Simulation summary

Crystal  Symmetry  Method  Average energy of a set of vacancies [eV]
intermetallic Rh3Zn4  R-3  DFT (r2SCAN)  0.77
LaRuIrSi2  I-4m2  DFT (PBEsol)  2.74
CaLaAl2Si2  P-6m2  DFT (r2SCAN)  1.28
TaOsIr2  Cmcm  DFT (r2SCAN)  3.12
TiNi6Si  Fm-3m  DFT (r2SCAN)  1.61
intermetallic CoRuAl2  Fm-3m  DFT (r2SCAN)  2.12
Ca2NiSi3  Fddd  DFT (r2SCAN)  2.14
intermetallic ZrNbFe3Rh  R3m  DFT (r2SCAN)  2.43
ScNiSi2 (scandium nickel silicide)  Cmcm  r²SCAN+rVV10  1.72
Sr5Bi3  P63/mcm  r²SCAN+rVV10  1.20
Zr2TaSi2 (zirconium tantalum silicide)  P4/mbm  DFT (PBEsol)  3.28
intermetallic Re3MnIr4  Pmma  DFT (r2SCAN)  2.51
NiPd3Si4  P21/m  DFT (r2SCAN)  0.74
Sc2ReSi2 (scandium rhenium silicide)  Immm  DFT (r2SCAN)  2.61
CsCl-type ZnY  -  DFT (r2SCAN)  1.50
intermetallic W4Re  I4/m  DFT (r2SCAN)  2.68